{"formula": "molybdic oxide (MoO3)", "sg": "P1", "xc": "r2SCAN", "unit cell dimension a [angstrom]": 5.334, "lattice constant b [angstrom]": 5.343, "c lattice constant [angstrom]": 7.829}
{"formula": "Ga4ZrSc", "sg": "Imm2", "xc": "r2SCAN", "unit cell dimension a [angstrom]": 4.017, "lattice constant b [angstrom]": 6.615, "c lattice constant [angstrom]": 7.915}